Computed values

compound, symmetry, system, theory, remark, result
Re2C, "P63/mmc, No. 194", "neutral C_{i}, periodic cell with 24 atoms", PBEsol, -, DOS near EF (about ±0.4 eV) 0.314 states/eV per atom
nitratine (sodium nitrate), -, "neutral N_{i}, periodic cell with 30 atoms", PBE0@PBE, -, calculated highest occupied to lowest unoccupied eigenvalue gap 3.223 eV; total spin magnetic moment of the cell 1 μB; maximum local spin moment 0.211 μB
ordered Cd0.5Zn0.5O, "R3m, No. 160", "(11-20)-oriented surface, 5.1 Å thin film", PBE, -, surface energy σ 0.67 J/m2
chromium(III) fluoride (CrF3), "R-3c, No. 167", "Zn_{Cr}, 1 out of 8", r2SCAN, -, length of lattice vector a 4.897 Å; c lattice constant 13.31 Å; ⟨d⟩ from the doped site to its 6 NNs 1.998 Å; change in cell volume per atom 0.192 %
sodium nitrite (NaNO2), "Imm2, No. 44", "(010)-oriented surface, 8.2 Å thin film", PBE, -, surface energy σ 0.32 J/m2
AuIn2, "Fm-3m, No. 225", "Cd_{In}, 1 out of 16", r2SCAN, -, energy of substitution 0.11 eV
InGa4AlP6, "P1, No. 1", "neutral Ga_{P} (site 2 of 6), supercell size: 24 atoms, reference: pure elements", PW91, doubtful: it includes the strain energy of another functional's geometry, defect formation enthalpy ΔHf 2.71 eV
MgNi2O4, "I41/a, No. 88", "Ag_{Mg}, 1 out of 4", LDA, -, total spin magnetic moment of the cell 6.951 μB; maximum local spin moment 0.663 μB
barium orthostannate (Ba2SnO4), "I4/mmm, No. 139", "(001)-oriented surface, 20.2 Å thin film", PBEsol, -, valence band maximum below the vacuum level 3.76 eV
GeSi2N4, Pm, "neutral N vacancy (site 4 of 8), 28-atom cell", LDA, doubtful, total spin magnetic moment of the cell 0.458 μB; maximum local spin moment 0.152 μB
NbSiC2, "P3m1, No. 156", "Ga_{Si} (site 2 of 2), Ga doping level: 12.5%", PBE, -, DOS near EF (about ±0.4 eV) 0.227 states/eV per atom
CuPt-ordered Ga0.5In0.5As, -, "neutral v_{Ga}, supercell size: 28 atoms, reference: pure elements", PET-OMAD-S (machine-learned potential), -, defect formation enthalpy ΔHf 2.25 eV